Computed values

compound	symmetry	case	functional	remark	²⁷Al Fermi contact coupling A_iso [MHz]	axial part b of the aluminum-27 hyperfine interaction (A∥ = A_iso + 2b) [MHz]
α-aluminum(III) oxide	-	V_Al-Ge_Al complex, charge 0, spin 1, about C1 symmetry, nucleus: Al with 6 O at 1.79 to 2.04 Å, 1.94 Å from the atom with the most spin, mean of 2 alike	HSE06	the ground state is unsure; the isotropic part lacks core polarization	-7.96	0.68
wurtzite AlN	P63mc	P on Al's site, charge -1, spin 1/2, about Cs symmetry, nucleus: Al with 4 N at 1.87 to 1.94 Å, 3.09 Å from the atom with the most spin, mean of 2 alike	PBEsol on HSE06 geometries	this charge is never the stable one; the isotropic part lacks core polarization	7.87	0.68